r2SCAN meta-GGA predicts that Rb2Sr(O2)2 (I-42d) has a r2SCAN electronic dielectric constant of 2.66. r2SCAN meta-GGA predicts that lithium gold fluoride (LiAuF2) (R-3m) has a r2SCAN electronic dielectric constant of 5.38. r2SCAN meta-GGA predicts that lutetium bismuth oxide (LuBiO4) (I-4m2) has a r2SCAN electronic dielectric constant of 4.64. r2SCAN meta-GGA predicts that ilmenite AgSbO3 (R-3) has a r2SCAN electronic dielectric constant of 4.31. r2SCAN meta-GGA predicts that sodium cadmium oxide (Na2CdO2) (C2) has a r2SCAN electronic dielectric constant of 3.91. r2SCAN meta-GGA gives Ba3Sr4O7 (Immm) a r2SCAN electronic dielectric constant of 3.70. r2SCAN meta-GGA gives Br6 Cs3 Sb1 (R-3) a r2SCAN electronic dielectric constant of 3.14. r2SCAN meta-GGA gives S8 Si3 Sn1 (P1) a r2SCAN electronic dielectric constant of 5.17. r2SCAN meta-GGA predicts that rubidium hexafluoroplumbate(IV) (P-3m1) has a r2SCAN electronic dielectric constant of 2.29. r2SCAN meta-GGA gives I7 S1 Ta3 (Cm) a r2SCAN electronic dielectric constant of 7.68. r2SCAN meta-GGA gives B2 Na3 Nb3 O12 (Cc) a r2SCAN electronic dielectric constant of 4.04. r2SCAN meta-GGA predicts that yttrium silver selenide (YAgSe2) (P-3m1) has a r2SCAN electronic dielectric constant of 8.79.